Simulation summary

We ran DFT-r2SCAN on Mg5Pt2Ga5 (C2/m, monoclinic) and found that its mean Bader charge (Mg) is 1.56 e, its mean Bader charge (Pt) is -2.16 e and its mean Bader charge (Ga) is -0.70 e. When Sb4O6I (C2/m, monoclinic) is calculated with r2SCAN+rVV10, the mean Bader charge (Sb) is 2.00 e, the mean Bader charge (O) is -1.27 e and the mean Bader charge (I) is -0.38 e. We ran DFT-r2SCAN on SrGaAl (P-6m2, hexagonal) and found that its mean Bader charge (Sr) is 1.37 e, its mean Bader charge (Ga) is -1.98 e and its mean Bader charge (Al) is 0.61 e. We ran r2SCAN+U on Lu2Co2O7 (I41/a, tetragonal) and found that its mean Bader charge (Lu) is 2.23 e, its mean Bader charge (Co) is 1.71 e and its mean Bader charge (O) is -1.13 e.